Simulation summary

When the (010) surface of BaVO2(AsO4) [P21/c] (ending in O over Ba, from the bulk band edges) is calculated with hybrid DFT (HSE06), the E_vac − E_CBM is 3.41 eV. When a (010)-oriented LiLa4CuO8 surface [Cmmm] (terminated by O over O and 2 La, from the bulk band edges) is calculated with hybrid DFT (HSE06), the E_vac − E_CBM is 3.15 eV. We ran hybrid DFT (HSE06) on the (001) surface of Ba2ZnS3 [Pnma] (ending in Ba over S, from the bulk band edges) and found that its E_vac − E_CBM is 1.60 eV. We ran DFT (r2SCAN) on the (110) face of petedunnite (CaZnSi2O6) (terminated by O (out of SiO2) over SiO (out of SiO2) and O, from the bulk band edges) and found that its E_vac − E_CBM is 3.19 eV. We ran DFT (r2SCAN) on a (10-14)-oriented Y2CS surface [R-3m] (terminated by Y over CS, from the bulk band edges) and found that its E_vac − E_CBM is 3.50 eV. When a (100)-oriented WMoO6 surface [Amm2] (terminated by a half layer of O over WO2, from the bulk band edges) is calculated with DFT (r2SCAN), the E_vac − E_CBM is 6.16 eV. We ran DFT (r2SCAN) on a (10-12)-oriented BaZn(CO3)F2 surface [P63/m] (terminated by F over O, from the bulk band edges) and found that its E_vac − E_CBM is 1.91 eV. When a (001)-oriented Ca4Nb2O9 surface [P21/c] (terminated by a half layer of Ca over O, from the bulk band edges) is calculated with DFT (r2SCAN), the E_vac − E_CBM is 0.43 eV.